First-principles data

1. BaPdInGa (space group R3m): r²SCAN phonon resistivity ρph perpendicular to c at room temperature 50.27 μΩ·cm, phonon-limited resistivity along the c axis at room temperature 144.4 μΩ·cm, electron-phonon coupling strength λ 1.214, electronic MFP λe (T = 300 K) 3.253 nm
2. AgLaCuGa₂ (space group I-4m2), fixed MgLaCuGa₂ cell: r²SCAN phonon resistivity ρph perpendicular to c at room temperature 36.27 μΩ·cm, phonon-limited resistivity along the c axis at room temperature 30.37 μΩ·cm, electron-phonon coupling strength λ 0.669, electronic MFP λe (T = 300 K) 4.325 nm